Computed values

| formula | symmetry | system | theory | remark | result |
|---|---|---|---|---|---|
| NaAgCu2O4 | C2/m | temperature: 300 | Boltzmann equation in r2SCAN+U | - | directionally averaged κL at room temperature (BTE, r2SCAN+U) 10.81 W m⁻¹ K⁻¹; smallest principal value of the r2SCAN+U lattice thermal conductivity tensor at room temperature 2.18 W m⁻¹ K⁻¹; lattice thermal conductivity anisotropy κ_max/κ_min at room temperature (r2SCAN+U) 12.4; mean relative phonon linewidth at room temperature (r2SCAN+U) 2.2 %; relative contribution of phonon coherences to the lattice thermal conductivity at room temperature (BTE, r2SCAN+U) 2.41 % |
| hexagonal perovskite BaNiO3 | - | temperature: 300 | Boltzmann equation in r2SCAN+U+rVV10 | - | directionally averaged κL at room temperature (BTE, r2SCAN+U) 16.90 W m⁻¹ K⁻¹; κ_lat along the lowest-conductivity axis (T = 300 K, BTE, r²SCAN+U) 3.29 W m⁻¹ K⁻¹; r2SCAN+U Boltzmann-transport phonon thermal conductivity anisotropy factor (highest/lowest direction) at room temperature 13.42; r2SCAN+U BTE mode-averaged phonon linewidth normalized by frequency at room temperature 2.25 %; relative contribution of phonon coherences to the lattice thermal conductivity at room temperature (BTE, r2SCAN+U) 2.21 % |
| delafossite CuRhO2 | R-3m | temperature: 300 | Boltzmann equation in r2SCAN+U | - | directionally averaged κL at room temperature (BTE, r2SCAN+U) 73.42 W m⁻¹ K⁻¹; κ_lat along the lowest-conductivity axis (T = 300 K, BTE, r²SCAN+U) 67.98 W m⁻¹ K⁻¹; r2SCAN+U Boltzmann-transport phonon thermal conductivity anisotropy factor (highest/lowest direction) at room temperature 1.12; r2SCAN+U BTE mode-averaged phonon linewidth normalized by frequency at room temperature 0.73 %; relative contribution of phonon coherences to the lattice thermal conductivity at room temperature (BTE, r2SCAN+U) 0.10 % |
| CsMn2FeO6 | C2/m | temperature: 300 | Boltzmann equation in r2SCAN+U | without scattering by spins | directionally averaged κL at room temperature (BTE, r2SCAN+U) 9.96 W m⁻¹ K⁻¹; smallest principal value of the r2SCAN+U lattice thermal conductivity tensor at room temperature 1.70 W m⁻¹ K⁻¹; lattice thermal conductivity anisotropy κ_max/κ_min at room temperature (r2SCAN+U) 8.5 |
| LiCuO2 | C2/m | temperature: 300 | Boltzmann equation in r2SCAN+U | - | directionally averaged κL at room temperature (BTE, r2SCAN+U) 15.52 W m⁻¹ K⁻¹; smallest principal value of the r2SCAN+U lattice thermal conductivity tensor at room temperature 5.67 W m⁻¹ K⁻¹; lattice thermal conductivity anisotropy κ_max/κ_min at room temperature (r2SCAN+U) 5.8; mean relative phonon linewidth at room temperature (r2SCAN+U) 3.6 %; relative contribution of phonon coherences to the lattice thermal conductivity at room temperature (BTE, r2SCAN+U) 2.05 % |
| FeSc(BO3)2 | R-3 | temperature: 300, grain: 20 | Boltzmann equation in r2SCAN+U | without scattering by spins | directionally averaged κL at room temperature (BTE, r2SCAN+U) 15.53 W m⁻¹ K⁻¹; κ_lat along the lowest-conductivity axis (T = 300 K, BTE, r²SCAN+U) 13.85 W m⁻¹ K⁻¹; r2SCAN+U Boltzmann-transport phonon thermal conductivity anisotropy factor (highest/lowest direction) at room temperature 1.18; mean phonon thermal conductivity κph at room temperature and 20 nm grain size calculated using r2SCAN with a Hubbard U correction 6.4 W m⁻¹ K⁻¹ |
| AlCrO3 | R3c | temperature: 300 | Boltzmann equation in r2SCAN+U | without scattering by spins | directionally averaged κL at room temperature (BTE, r2SCAN+U) 33.10 W m⁻¹ K⁻¹; smallest principal value of the r2SCAN+U lattice thermal conductivity tensor at room temperature 31.9 W m⁻¹ K⁻¹; r2SCAN+U Boltzmann-transport phonon thermal conductivity anisotropy factor (highest/lowest direction) at room temperature 1.12 |
| MoO2F | I4/m | temperature: 300 | Boltzmann equation in r2SCAN+U | without scattering by spins | directionally averaged κL at room temperature (BTE, r2SCAN+U) 3.70 W m⁻¹ K⁻¹; smallest principal value of the r2SCAN+U lattice thermal conductivity tensor at room temperature 2.62 W m⁻¹ K⁻¹; lattice thermal conductivity anisotropy κ_max/κ_min at room temperature (r2SCAN+U) 2.2 |
| BaCu2O4 | P4/mnc | temperature: 300 | Boltzmann equation in r2SCAN+U | - | directionally averaged κL at room temperature (BTE, r2SCAN+U) 11.29 W m⁻¹ K⁻¹; smallest principal value of the r2SCAN+U lattice thermal conductivity tensor at room temperature 3.23 W m⁻¹ K⁻¹; lattice thermal conductivity anisotropy κ_max/κ_min at room temperature (r2SCAN+U) 8.5; mean relative phonon linewidth at room temperature (r2SCAN+U) 2.3 %; relative contribution of phonon coherences to the lattice thermal conductivity at room temperature (BTE, r2SCAN+U) 5.05 % |
| Ni5O8 | R-3m | temperature: 300 | Boltzmann equation in r2SCAN+U | without scattering by spins | directionally averaged κL at room temperature (BTE, r2SCAN+U) 29.96 W m⁻¹ K⁻¹; smallest principal value of the r2SCAN+U lattice thermal conductivity tensor at room temperature 12.68 W m⁻¹ K⁻¹; lattice thermal conductivity anisotropy κ_max/κ_min at room temperature (r2SCAN+U) 3 |
| RbTlCu2O2 | P-4m2 | temperature: 300 | Boltzmann equation in r2SCAN+U | - | directionally averaged κL at room temperature (BTE, r2SCAN+U) 0.83 W m⁻¹ K⁻¹; κ_lat along the lowest-conductivity axis (T = 300 K, BTE, r²SCAN+U) 0.77 W m⁻¹ K⁻¹; r2SCAN+U Boltzmann-transport phonon thermal conductivity anisotropy factor (highest/lowest direction) at room temperature 1.12; r2SCAN+U BTE mode-averaged phonon linewidth normalized by frequency at room temperature 5.26 %; relative contribution of phonon coherences to the lattice thermal conductivity at room temperature (BTE, r2SCAN+U) 29.62 % |
| CuSiBO4 | I-4 | temperature: 300 | Boltzmann equation in r2SCAN+U | - | directionally averaged κL at room temperature (BTE, r2SCAN+U) 8.52 W m⁻¹ K⁻¹; smallest principal value of the r2SCAN+U lattice thermal conductivity tensor at room temperature 8.40 W m⁻¹ K⁻¹; r2SCAN+U Boltzmann-transport phonon thermal conductivity anisotropy factor (highest/lowest direction) at room temperature 1.01; r2SCAN+U BTE mode-averaged phonon linewidth normalized by frequency at room temperature 1.97 %; relative contribution of phonon coherences to the lattice thermal conductivity at room temperature (BTE, r2SCAN+U) 3.20 % |
| Ca3VO4 | I4/mmm | temperature: 300 | Boltzmann equation in r2SCAN+U | without scattering by spins | directionally averaged κL at room temperature (BTE, r2SCAN+U) 18.69 W m⁻¹ K⁻¹; κ_lat along the lowest-conductivity axis (T = 300 K, BTE, r²SCAN+U) 17.11 W m⁻¹ K⁻¹; r2SCAN+U Boltzmann-transport phonon thermal conductivity anisotropy factor (highest/lowest direction) at room temperature 1.14 |
| TiTa2O6 | P42/mnm | temperature: 300 | Boltzmann equation in r2SCAN+U | without scattering by spins | directionally averaged κL at room temperature (BTE, r2SCAN+U) 8.16 W m⁻¹ K⁻¹; κ_lat along the lowest-conductivity axis (T = 300 K, BTE, r²SCAN+U) 6.77 W m⁻¹ K⁻¹; r2SCAN+U Boltzmann-transport phonon thermal conductivity anisotropy factor (highest/lowest direction) at room temperature 1.31 |
| AlWO4 | Pmn21 | temperature: 300 | Boltzmann equation in r2SCAN+U | - | directionally averaged κL at room temperature (BTE, r2SCAN+U) 13.95 W m⁻¹ K⁻¹; smallest principal value of the r2SCAN+U lattice thermal conductivity tensor at room temperature 7.87 W m⁻¹ K⁻¹; lattice thermal conductivity anisotropy κ_max/κ_min at room temperature (r2SCAN+U) 3.2; mean relative phonon linewidth at room temperature (r2SCAN+U) 1.4 %; relative contribution of phonon coherences to the lattice thermal conductivity at room temperature (BTE, r2SCAN+U) 2.96 % |
| Ni2VO4F | P21/c | temperature: 300 | Boltzmann equation in r2SCAN+U | without scattering by spins | directionally averaged κL at room temperature (BTE, r2SCAN+U) 6.41 W m⁻¹ K⁻¹; κ_lat along the lowest-conductivity axis (T = 300 K, BTE, r²SCAN+U) 5.17 W m⁻¹ K⁻¹; r2SCAN+U Boltzmann-transport phonon thermal conductivity anisotropy factor (highest/lowest direction) at room temperature 1.53 |